DFT results

A neutral Mg-on-Ga antisite (Mg_Ga) in MgGa₂SnO₆ (space group P3̄m1) (40 atoms per supercell) was studied in HSE06, where its computed maximum gap around the Fermi energy equals 2.082 eV and its computed E_LUMO − E_HOMO equals 0.000 eV.
Pb₂TeSe (space group Pmmm) was studied in rev-vdW-DF2, where its V/N equals 31.9 Å³ per atom.
The (010) surface of NiBi3 (space group Pnma) (8.2 Å film) was studied in HSE06, where its E_vac − EF equals 4.17 eV.
Within PBEsol, an Au-for-As substitution (Au_As) in Cu₃AsS₄ (space group P4̄3m) (1 of 4 replaced) is found to have an electronic density of states near the Fermi level (within about 0.4 eV) of 0.508 states/eV per atom.
TaNbCu₂Al₂ (space group Amm2) was studied in r2SCAN+SOC (remark: doubtful: the average over energy may be far from the value at the Fermi level itself, and can even change the other way), where its electronic density of states near the Fermi level (within about 0.4 eV) equals 0.650 states/eV per atom.
Within LDA, Sn₂CdHgSe₄ (space group Pm) is found to have a computed VBM–CBM gap of 0.57 eV.
Within r²SCAN, an O-for-N substitution (O_N) in TiZrCN (space group R3m) (1 of 7 replaced) is found to have a lattice parameter along the a axis of 3.170 angstrom, a unit cell dimension c of 15.52 angstrom, a ⟨dNN⟩ (dopant site, 6-fold coordination) of 2.309 angstrom and an atomic volume change ΔΩ/Ω0 of 0.181 %.
Within r2SCAN+rVV10, MnPdO₄ (space group C2/m) (remark: not the ground state) is found to have a lattice parameter along the a axis of 10.03 angstrom, a cell parameter along the b axis of 2.933 angstrom and a unit cell dimension c of 5.121 angstrom.
Within HSE06, a neutral missing Co atom (V_Co) in TiCo₂B₄ (space group Immm) (35 atoms per supercell) is found to have an electronic density of states near the Fermi level (within about 0.4 eV) of 0.243 states/eV per atom.
Ag substituting for Sb in chalcostibite CuSbS2 (space group Pnma) (1 in 8) was studied in r2SCAN+D3(BJ)+SOC (remark: doubtful: it includes the strain energy of another functional's geometry), where its ΔE_sub equals 1.04 eV.
Within PBEsol, SrCa₅Ir₂O₁₂ (space group P1) (remark: doubtful) is found to have a net magnetic moment μ of 0.00 μB per atom.
A (010) slab of InGa₃PSb₃ (space group P1) (slab thickness = 6.4 Å) was studied in HSE06, where its computed Eg^dir equals 0.895 eV.
Within PET-OMAD-S (machine-learned potential), Zr₄Pt₂Pd₂AlGa₃ (space group Imm2) is found to have a V/N of 16.8 Å³ per atom.
Within PBEsol, a neutral Hf vacancy in HfVCo4 (space group F-43m) (24-atom cell) is found to have a mean outward displacement of first-shell atoms from the defect site of -0.116 angstrom and a maximum host-atom displacement of 0.394 angstrom.
Within HSE06, Mg₃Cd₂HgTe₆ (space group P3m1) is found to have a computed maximum gap around the Fermi energy of 1.341 eV and a computed E_LUMO − E_HOMO of 1.341 eV.
Within EV93, a neutral missing S atom (V_S) (site 1 of 8) in TiSn₃S₈ (space group P3m1) (48 atoms per supercell) is found to have a total spin magnetic moment of the cell of 2 μ_B and a maximum local spin moment of 0.553 μ_B.